Computed values

crystal; case; method; remark; result
bare GaN(10-10); "N atom (in NH2; bonded to 2 H, and to 2 Ga of the surface) of the adsorbed product of the step NH3 → NH2* + H* (NH3 dissociates at a bond to H), coverage 1.01 per nm²"; PBEsol ΔSCF on r²SCAN+rVV10 geometries; "not checked against measurements; the product may have lower forms"; N 1s binding energy shift relative to N bonded to 3 H in gas-phase NH3 -1.82 eV
β-Si3N4(0001) with 6.0 NH2 and 6.0 NH per nm², then modified (NH2 replaced by Br: 0.7 per nm²); recoil ejection of SiBr from the surface, kick along the outward normal to the group SiBr as a whole, which has 3 Si-N bonds to the surface and whose Si lies 2.30 Å below the highest atom, 1.50 nm² cell at 0 K; HSE06 on r²SCAN geometries; not checked against measurements; unrelaxed removal energy of neutral SiBr (all atoms fixed) 12.83 eV
decomposition of chemisorbed or physisorbed CO2 to surface-bound CO and O on Hf/N-terminated HfN(100); -; optB88-vdW//rev-vdW-DF2; not checked against measurements; ΔE_rxn (species adsorbed separately) -0.05 eV
hydroxylated (101) face of α-cristobalite SiO2 with 4.9 OH nm⁻² present as single silanols; "band of the C-C stretch of CH bonded to two C and Ru (mixed with the bend of CH bonded to two C and Ru; the higher in wavenumber of 2 such; 2 modes per cell) at the reacting site after the step O-H* + RuCpEt(CO)2 → O-Ru(C5H5)(CO)2* + C2H6, 1.6 nm² cell"; rev-vdW-DF2; the product may have lower forms; mean internuclear distance r of the bonds taking part in the stretch 1.433 Å
RuAl/HfO2/RuAl capacitor (polar Pca2_1 (001) film, (110) electrodes, short-circuited); 8 cation planes thick, CsCl-type RuAl strained to fit the film, abrupt single-domain model, polarization counted from cubic fluorite, polarized from bottom to top, with one O moved from the film's outermost layer into the electrode at the bottom interface, one per 79 Å², neutral cell, planes counted from the interface that the polarization points away from; r²SCAN+rVV10; not checked against measurements; "out-of-plane polar offset Δz(cation–anion) at cation plane 2 0.30 Å; out-of-plane polar offset Δz(cation–anion) at cation plane 3 0.31 Å; out-of-plane polar offset Δz(cation–anion) at cation plane 4 0.31 Å; out-of-plane polar offset Δz(cation–anion) at cation plane 5 0.32 Å; out-of-plane polar offset Δz(cation–anion) at cation plane 6 0.32 Å; out-of-plane polar offset Δz(cation–anion) at cation plane 7 0.33 Å"
gaseous Co(tBu-dad)2; name: bis(1,4-di-tert-butyl-1,4-diazabutadiene)cobalt; r²SCAN-D4//ωB97X-D3(BJ); the quartet is spin-contaminated, so the true gap may differ much; electronic energy of the quartet relative to the doublet 0.42 eV
180° polarization domain wall on the (010) plane of orthorhombic ZrO2 (space group No. 29, Pca2_1); with the tetragonal pattern kept and the polar layers in register, at -2% biaxial strain across the polar axis; LDA on r²SCAN+rVV10 geometries; "not checked against measurements; may be far too low, as this method favours a form midway through the step"; wall-migration barrier for the entire wall advancing one step, each O staying in its own cation tetrahedron 12.4 mJ/m²
clean Mo(110); "surface Mo atom (bonded to 10 Mo, and to Si of the adsorbate; 0.1 Å above the adsorbate-free surface's top heavy atom; one of 3 alike) beside intact adsorbed SiH2, coverage 0.89 per nm²"; r²SCAN ΔSCF on r²SCAN+rVV10 geometries; "its lab check passed, but had no case like this; at best metastable, as a reacted form is lower"; "Mo 3d5/2 BE (vs. EF, one-point calibration to experiment) 227.75 eV; XPS chemical shift of Mo 3d5/2 from the substrate component -0.14 eV; ΔBE_initial(Mo 3d5/2) vs. substrate peak -0.03 eV; core-hole screening contribution to the Mo 3d5/2 BE shift relative to the substrate signal -0.11 eV"